According to GGA-PBEsol, Ta3NbCo8 (R3m, no. 160) (+3% (0001) biaxial strain) has a magnetization M of 0.3 Bohr magnetons per atom. At the r²SCAN level, Sr2YV3O8 (P4/mmm, no. 123) shows a magnetization M of 0.4 Bohr magnetons per atom. According to GGA-PBEsol, Ti4Ru5Ni (P4/mmm) (-1.5% biaxial strain in the (110) plane) has a magnetization M of 0.1 Bohr magnetons per atom. According to revPBE, Ge2VSbTe5 (P3m1, no. 156) (+1.6% (0001) biaxial strain) has a magnetization M of 0.2 Bohr magnetons per atom.